Simulation summary

K2Hg3Se4 (space group Ibam)
functional: r²SCAN+rVV10, averaged at 300 K
avg. m_h*: 1.70 m_e

SnCa (space group Cmcm)
functional: r²SCAN, from the optical spectrum
plasma frequency of the conduction electrons: 2.91 eV

CuPt-ordered GaAlAs2 (space group R3m)
functional: HSE06
calculated energy gap: 1.7 eV

Al2SrSi2 (space group P-3m1)
functional: r²SCAN
V/N: 23 Å^3/atom

Mg2BiI (space group P-3m1)
functional: r²SCAN+rVV10
separation ΔE between the top valence band and the next lower band at the hole band edge: 0.00 eV
smallest splitting between the lowest and next conduction bands near the conduction band minimum: 0.07 eV
minimum VB1–VB2 splitting over states near the VBM: 0.00 eV
limited conduction-band density-of-states mass: 1.29 m_e

Ga5NiMg (space group P4/mmm)
functional: r²SCAN
V/N: 16 Å^3/atom

antiperovskite BiMg3N
functional: r²SCAN+rVV10
mass density: 5.83 g/cm3
energy relative to competing phases: -30 meV/atom
atomisation energy per atom: 3.22 eV/atom

NaCs2As7 (space group R3m)
functional: G0W0 with spin-orbit coupling
calculated energy gap: 2.2 eV

Na2Tl (space group P-3m1)
functional: r²SCAN
net magnetization: 0.0 μB/atom

CaSrH2Br2 (space group P4mm)
functional: r²SCAN
mass density: 3.87 g/cm3
atomisation energy per atom: 3.42 eV/atom

MgCa2PN (space group Pmm2)
functional: r²SCAN
enthalpy of formation: -1.1 eV/atom

ScRbI3 (space group P63/mmc)
functional: r²SCAN+rVV10
V/N: 38 Å^3/atom

PtLi2Si2 (space group I41/amd)
functional: r²SCAN
highest zone-centre vibrational wavenumber excluding the longitudinal-optical (LO) shift: 534 1/cm
minimum optical vibrational frequency: 87 1/cm
RMS phonon frequency: 310 1/cm

InLuF6 (space group Fm-3m)
functional: r²SCAN
remark: without LO-TO splitting
highest Γ-point phonon frequency: 629 1/cm

K2NbO4H (space group Cm)
functional: a learned potential, harmonic, on a structure that the potential relaxed and DFT didn't
minimum optical mode frequency at Γ from a machine-learning force field (MLFF, imaginary modes negative): -178 1/cm
ML-potential frequency of the top Gamma-point phonon excluding the LO shift: 3878 1/cm
lowest phonon frequency at cell-doubling wavevectors from a machine-learning potential (negative if imaginary): -177 1/cm
frequency of the most unstable phonon mode with a machine-learned interatomic potential (negative, or 0 if all modes are stable): -178 1/cm
highest phonon wavenumber calculated with a machine-learning force field: 3879 1/cm

LiLa2O6P (space group C2)
functional: r²SCAN+rVV10
net magnetization: 0.0 μB/atom